Ba₂Sr₃Ge₂N₆ (space group C2/c) by HSE06 => net moment 0.00 μB/atom
LuHf₇Os₈ (space group Pm3̄m) by r2SCAN => net moment 0.00 μB/atom
HgAl2O4 (space group Fd-3m) by r2SCAN => energy of formation -2.38 eV/atom
Rb2HgZn2GeTe6 (space group C2/c) by r2SCAN+rVV10 => shear modulus 7 GPa, Young's modulus 19 GPa
Al₃O₃(PO₄) (space group R3m) by r2SCAN => shear modulus 96 GPa, Young's modulus 246 GPa
ordered ZnSe₀.₂S₀.₈ (space group I4̄), temperature: 300 by HSE06 => lattice thermal conductivity in its best direction at 300 K by the Boltzmann equation in HSE06 23.42 W/(m K), mean lattice thermal conductivity with one isotope of each element at 300 K by the Boltzmann equation in HSE06 24.17 W/(m K), share of the heat-carrying phonons' scattering that is by four-phonon collisions at 300 K by the Boltzmann equation in HSE06 15.0 %, free path beyond which half of the heat is carried at 300 K by the Boltzmann equation in HSE06 263.3 nm, lattice thermal conductivity along a at 300 K by the Boltzmann equation in HSE06 23.42 W/(m K), lattice thermal conductivity along b at 300 K by the Boltzmann equation in HSE06 23.42 W/(m K)
K₇GaAs₂ (space group Immm) by r2SCAN => density 1.53 g/cm³
Cs₂NaP₃O₉ (space group P2₁3), temperature: 300 by Boltzmann equation in PET-MAD, on a structure that the potential relaxed and DFT didn't => mean lattice thermal conductivity at 300 K by the Boltzmann equation in a learned potential 0.41 W/(m K), lattice thermal conductivity in its best direction at 300 K by the Boltzmann equation in a learned potential 0.41 W/(m K), lattice thermal conductivity in its worst direction at 300 K by the Boltzmann equation in a learned potential 0.41 W/(m K), ratio of the best direction's lattice thermal conductivity to the worst's at 300 K by the Boltzmann equation in a learned potential 1.00, mean lattice thermal conductivity with one isotope of each element at 300 K by the Boltzmann equation in a learned potential 0.41 W/(m K), mean width of the phonons, as a share of their frequency, at 300 K by the Boltzmann equation in a learned potential 6.60 %
Bi2TiO5 (space group Cmc21) by HSE06 => complexity factor of the electrons in HSE06 1, electron mass in HSE06, in the lightest direction 0.49 mₑ, electron mass in HSE06, in the heaviest direction 1.44 mₑ, least vertical distance from the electrons' band to the next, near its edge, in HSE06 0.36 eV, assured complexity factor of the electrons in HSE06 1, assured density-of-states mass of the electrons in HSE06 0.66 mₑ
TeO₂ (space group Pa3̄) by r2SCAN => energy of formation -0.74 eV/atom; vs experiment: TeO2 (P41212): formation enthalpy = -322.6 kJ/mol, or -1.115 eV/atom (298 K)
Li₃MgGeP₃ (space group P2₁/m), no spin by r2SCAN => density 2.35 g/cm³, cohesive energy 3.15 eV/atom
Sc₉Mo₁₁Ge₄Si₁₂ (space group Pm), element: Ge by r2SCAN, harmonic => root-mean-square displacement of Ge along one axis at 298 K by r2SCAN 0.06 Å